First-principles data

PtSSe, arsenic on the sulfur site in a sheet, As doping level: 8.33%; optB88-vdW (remark: doubtful); work function Φ: 5.83 eV
InGaO3 (space group R-3), neutral In-on-Ga antisite, 40-atom cell; PBEsol; average outward displacement of the defect's nearest neighbors: 0.120 Å; displacement d_max of the most displaced host atom: 0.157 Å
Mo4Ta (space group I4/m), (110)-oriented surface, slab thickness = 5.0 Å; LDA; DOS near EF (about ±0.2 eV): 1.052 states/eV per atom
Cu5W (space group P6_322); EAM (force field); average volume per atom: 12.5 Å^3/atom